DFT results

•Si≡O3 defect near the SiO₂/Si(001) interface, 3.1 Å into the amorphous SiO2 from interface 1, total charge 0, reaction: Si• + HF → Si-F + H | HSE06 + transition-state theory with a kT/h prefactor (remark: one path at one site in one model; the products have a lower arrangement; not checked against measurements) | log10 of the ZPE-corrected reverse rate constant in s⁻¹ at 125 °C: -9.7 | log10 of the ZPE-corrected reverse rate constant in s⁻¹ at 400 °C: -0.2
V_O near the SiO₂/Si₀.₇₅Ge₀.₂₅(001) interface, Si₀.₇₅Ge₀.₂₅ strained to Si, 2.0 Å into the amorphous SiO2 from interface 1, total charge +1, reaction: among the atoms of Si-H-Si, a step that breaks Si-H and forms Si-Si and O-H | HISS + transition-state theory with a kT/h prefactor (remark: one path at one site in one model; a more direct path may be much lower; the products have a lower arrangement; not checked against measurements) | log10 of the ZPE-corrected reverse rate constant in s⁻¹ at 125 °C: -8.9 | log10 of the ZPE-corrected reverse rate constant in s⁻¹ at 400 °C: 0.3
As_2O≡Ga• defect near the interface of Al₂O₃ on cation-ended In₀.₅Ga₀.₅As(001), 0.5 Å into the In0.5Ga0.5As from interface 2, the lower cation-terminated (001) face of In0.5Ga0.5As against Al2O3, total charge 0, reaction: Ga-H → bare Ga + H on a nearby anion | HISS + transition-state theory with a kT/h prefactor (remark: one path at one site in one model; the products have a lower arrangement; not checked against measurements) | log10 of the ZPE-corrected reverse rate constant in s⁻¹ at 125 °C: 9.7 | log10 of the ZPE-corrected reverse rate constant in s⁻¹ at 400 °C: 11.2
V_O near the nitrided SiO₂/polar-face 4H-SiC interface, 0.6 Å into the amorphous SiO2 from interface 2, the C face, (000-1), of 4H-SiC against nitrided SiO2, total charge +1, reaction: among the atoms of Si-H-C, a step that breaks C-H and forms C-Si and O-H | HISS + transition-state theory with a kT/h prefactor (remark: one path at one site in one model; a more direct path may be much lower; the products have a lower arrangement; not checked against measurements) | log10 of the ZPE-corrected reverse rate constant in s⁻¹ at 125 °C: -11.6 | log10 of the ZPE-corrected reverse rate constant in s⁻¹ at 400 °C: -1.3
a regular Al-O bond near the interface of amorphous Al2O3 on SnO(001), 0.4 Å into the amorphous Al2O3 from interface 1, total charge 0, reaction: Al-O + HF → Al-F + H-O | r2SCAN+rVV10 + transition-state theory with a kT/h prefactor (remark: one path at one site in one model; the bonds that change differ from those named; an end point may not be fully relaxed; may include a change elsewhere in the stack; more than one step, with one saddle converged; HSE06 and r2SCAN have different tops; not checked against measurements) | log10 of the ZPE-corrected reverse rate constant in s⁻¹ at 125 °C: -4.1 | log10 of the ZPE-corrected reverse rate constant in s⁻¹ at 400 °C: 3.1
an N dangling bond (backed by two Si) near the interface of Si2N2O on Si(001), 0.9 Å into the amorphous Si2N2O from interface 1, total charge +1, reaction: N-H → bare N + H in a nearby bond | HSE06 + transition-state theory with a kT/h prefactor (remark: one path at one site in one model; the atom ends bonded to another, not bare; an end point may not be fully relaxed; not checked against measurements) | log10 of the ZPE-corrected reverse rate constant in s⁻¹ at 125 °C: 6.3 | log10 of the ZPE-corrected reverse rate constant in s⁻¹ at 400 °C: 9.2
vacant O site near the interface of orthorhombic-phase Hf₀.₅Zr₀.₅O₂(100) on amorphous Al₂O₃, 1.3 Å into the amorphous Al2O3 from interface 1, total charge 0, reaction: the O vacancy + H2 → 2 H on its cations | HSE06 + transition-state theory with a kT/h prefactor (remark: one path at one site in one model; not checked against measurements) | log10 of the ZPE-corrected reverse rate constant in s⁻¹ at 125 °C: -14.6 | log10 of the ZPE-corrected reverse rate constant in s⁻¹ at 400 °C: -3.1
an O vacancy near the interface of amorphous SiO2 on monolayer MoS2, 4.5 Å into the amorphous SiO2 from interface 1, total charge +1, reaction: Si-H-Si → Si-Si + H on a nearby anion | HISS + transition-state theory with a kT/h prefactor (remark: one path at one site in one model; the products have a lower arrangement; not checked against measurements) | log10 of the ZPE-corrected reverse rate constant in s⁻¹ at 125 °C: -7.1 | log10 of the ZPE-corrected reverse rate constant in s⁻¹ at 400 °C: 1.3
Si dangling bond (backed by one Ge, one O and one Si) near the interface of HfO₂/SiO₂ on Si₀.₅Ge₀.₅(001) strained to Si, 0.4 Å into the Si0.5Ge0.5 from interface 4, the lower (001) face of Si0.5Ge0.5 against SiO2, total charge 0, reaction: Si-H + H2O → Si-OH + H2 | HISS + transition-state theory with a kT/h prefactor (remark: one path at one site in one model; the products have a lower arrangement; not checked against measurements) | log10 of the ZPE-corrected reverse rate constant in s⁻¹ at 125 °C: -6.5 | log10 of the ZPE-corrected reverse rate constant in s⁻¹ at 400 °C: 1.7
near-interface Ga-O bond (regular, non-defective) in SiO₂ on polar-face GaN, 0.0 Å into the GaN from interface 1, the Ga face, (0001), of GaN against SiO2, total charge 0, reaction: Ga-O + H2 → Ga-H + H-O | r2SCAN + transition-state theory with a kT/h prefactor (remark: one path at one site in one model; an end point may not be fully relaxed; not checked against measurements) | log10 of the ZPE-corrected reverse rate constant in s⁻¹ at 125 °C: 2.2 | log10 of the ZPE-corrected reverse rate constant in s⁻¹ at 400 °C: 6.8